DFT results

| Compound | Case | Method | Remark | Spin density integrated over the atom's Voronoi cell [electrons] |
|---|---|---|---|---|
| baddeleyite-type HfO2 | Al substitutional on Hf complexed with a Ta substitutional on Hf, charge +1, spin 1/2, about C1 symmetry, nucleus: Hf with 7 O at 2.03 to 2.31 Å, 2.31 Å from the atom with the most spin | PBEsol on HSE06 geometries | a lower, rearranged state exists | -0.009 |